First-principles data

Within r²SCAN+rVV10, tetragonal (P42/nmc) Hf0.5Zr0.5O2 with Ba on 6.25% of the cation sites and compensating vacancies on 3.12% of the O sites (clamped to the polar phase's (111) plane at 0% biaxial strain, in its own lowest orientation, one quasi-random Hf15Zr15Ba2O62 cell) (remark: the tetragonal cell is distorted, and is tetragonal only on average) is found to have an average dynamical charge of Ba, Born (transverse) of 2.84 e, an average dynamical charge of Hf, Born (transverse) of 5.23 e, an average dynamical charge of Zr, Born (transverse) of 5.31 e and an average dynamical charge of O, Born (transverse) of -2.64 e.